r2SCAN+rVV10 on r2SCAN geometries predicts that one impact of a neutral 14.3 eV Xe atom on bare Pt(111) slab (incidence angle 45° from the surface normal, impact parameters 0.92 and 1.05 Å to two top-layer Pt atoms, slab at 0 K, at peak force on the projectile) (remark: not checked against measurements; one trajectory, not a mean) has a potential energy (relative to the slab at rest and the projectile far away) of 6.47 eV.
PBEsol on r2SCAN geometries gives one impact of a neutral 25 eV Ar atom on Cl-Si(100)(2×1) with one Si-Cl bond on each dimer atom (incident along the normal, on a line that passes 1.91 Å from Si 1.2 Å below the top and 0.14 Å from Si 2.5 Å below the top, slab at 0 K, at the moment of the greatest force on the projectile) (remark: not checked against measurements; one trajectory, not a mean) a potential energy (relative to the slab at rest and the projectile far away) of 13.03 eV.
PBEsol on r2SCAN geometries predicts that one impact of a neutral 25 eV Ar atom on bare (-111)-oriented monoclinic HfO2 surface (incident along the normal, aimed at a point 0.1 Å from the highest Hf atom, on a line that passes 1.69 Å from O at the top and 0.10 Å from Hf 0.9 Å below the top, slab at 0 K, at the moment of the greatest force on the projectile) (remark: not checked against measurements; one trajectory, not a mean) has a potential energy (relative to the slab at rest and the projectile far away) of 19.88 eV.
RPBE on r2SCAN geometries predicts that one impact of a neutral 25 eV F atom on bare Mo(110) slab (arriving at 90° to the surface plane, directed at a point 0.1 Å from the highest molybdenum atom, line of approach 0.10 Å from top Mo and 1.47 Å from Mo 2.1 Å down from the top, target at 0 K, as the force on the impinging particle reaches its maximum) (remark: not checked against measurements; one trajectory, not a mean) has a potential energy (relative to the slab at rest and the projectile far away) of 21.49 eV.
PBEsol on r2SCAN geometries predicts that one impact of a neutral 15 eV Ar atom on bare Cu(111) slab (arriving at 90° to the surface plane, directed at a point 0.1 Å from the highest copper atom, line of approach 0.10 Å from top Cu and 1.36 Å from Cu 2.1 Å down from the top, target at 0 K, as the force on the impinging particle reaches its maximum) (remark: not checked against measurements; one trajectory, not a mean) has a potential energy (relative to the slab at rest and the projectile far away) of 9.57 eV.
PBEsol on r2SCAN geometries gives one impact of a neutral 30 eV Ar atom on (0001) facet of a graphite crystal (incident along the normal, aimed at a point 0.1 Å from the highest C atom, on a line that passes 0.10 Å from C at the top and 1.36 Å from C at the top, slab at 0 K, at the moment of the greatest force on the projectile) (remark: not checked against measurements; one trajectory, not a mean) a potential energy (relative to the slab at rest and the projectile far away) of 14.46 eV.
r2SCAN predicts that one impact of a neutral 15 eV He atom on bare W(100) slab (incident along the normal, on a line that passes 1.27 Å from W at the top and 1.01 Å from W 1.5 Å below the top, slab at 0 K, at the moment of the greatest force on the projectile) (remark: not checked against measurements; one trajectory, not a mean) has a potential energy (relative to the slab at rest and the projectile far away) of 13.43 eV.
r2SCAN+rVV10 on r2SCAN geometries gives one impact of a neutral 50 eV Ar atom on rearranged form of amorphous SiO2 with F (incident along the normal, aimed at a point 0.1 Å from the middle of the widest gap between the top atoms, on a line that passes 1.84 Å from F 0.5 Å below the top and 1.56 Å from O 1.2 Å below the top, slab at 0 K, at the moment of the greatest force on the projectile) (remark: not checked against measurements; one trajectory, not a mean; a learned potential made the glass) a potential energy (relative to the slab at rest and the projectile far away) of 20.49 eV.